Calculated properties

We ran r²SCAN on InAlP2 (I-42d) and found that its band gap's slope at 300 K (by thermal expansion) is 0.04 meV/K, its band gap's zero point shift (by thermal expansion) is 10 meV and its band gap's shift at 300 K (by thermal expansion) is 17 meV.
We ran r²SCAN on Li2In2SiS6 (Cc) and found that its band gap's slope at 300 K (by thermal expansion) is 0.02 meV/K, its band gap's zero point shift (by thermal expansion) is 2 meV and its band gap's shift at 300 K (by thermal expansion) is 9 meV.
When Mg2CdTe3 (Cc) is calculated with r²SCAN, the band gap's slope at 300 K (by vibrations at a fixed lattice) is -0.63 meV/K, the band gap's zero point shift (by vibrations at a fixed lattice) is -81 meV and the band gap's shift at 300 K (by vibrations at a fixed lattice) is -233 meV.
When Al2SbAs (I-42d) is calculated with r²SCAN, the band gap's slope at 300 K (by thermal expansion) is 0.04 meV/K, the band gap's zero point shift (by thermal expansion) is 9 meV and the band gap's shift at 300 K (by thermal expansion) is 16 meV.
When strontium hafnate (SrHfO3) (Pnma) is calculated with r²SCAN, the band gap's slope at 300 K (by thermal expansion) is -0.12 meV/K, the band gap's zero point shift (by thermal expansion) is -16 meV and the band gap's shift at 300 K (by thermal expansion) is -41 meV.
We ran r²SCAN on calcium tantalum oxynitride (CaTaO2N) (Pmc2_1) and found that its band gap's slope at 300 K (by thermal expansion) is 0.07 meV/K, its band gap's zero point shift (by thermal expansion) is 18 meV and its band gap's shift at 300 K (by thermal expansion) is 30 meV.
We ran r²SCAN on indium vanadate (InVO4) (Cmcm) and found that its band gap's slope at 300 K (by vibrations at a fixed lattice) is -0.67 meV/K, its band gap's zero point shift (by vibrations at a fixed lattice) is -471 meV and its band gap's shift at 300 K (by vibrations at a fixed lattice) is -586 meV.
We ran r²SCAN on ordered Mg0.25Zn0.75S (I-42m) and found that its band gap's slope at 300 K (by thermal expansion) is -0.09 meV/K, its band gap's zero point shift (by thermal expansion) is -26 meV and its band gap's shift at 300 K (by thermal expansion) is -38 meV.
We ran r²SCAN on magnesium fluoride (MgF2) (Pbcn) and found that its band gap's slope at 300 K is -1.64 meV/K, its band gap's zero point shift is -1052 meV, its band gap's shift at 300 K is -1295 meV, its band gap's change from 0 to 300 K is -243 meV and its mean electronic permittivity is 2.00. Measurements on MgF2 (rutile, P42/mnm) find an electronic permittivity of 1.91.
When ZnAl2Te2Se2 (C2) is calculated with r²SCAN, the band gap's slope at 300 K (by thermal expansion) is -0.02 meV/K, the band gap's zero point shift (by thermal expansion) is -3 meV and the band gap's shift at 300 K (by thermal expansion) is -5 meV.
We ran r²SCAN on LaSnSbO6 (P312) and found that its band gap's slope at 300 K (by vibrations at a fixed lattice) is -1.04 meV/K, its band gap's zero point shift (by vibrations at a fixed lattice) is -559 meV and its band gap's shift at 300 K (by vibrations at a fixed lattice) is -747 meV.
When mullite-type Bi2Al4O9 is calculated with r²SCAN, the band gap's slope at 300 K (by thermal expansion) is 0.05 meV/K, the band gap's zero point shift (by thermal expansion) is 16 meV and the band gap's shift at 300 K (by thermal expansion) is 26 meV.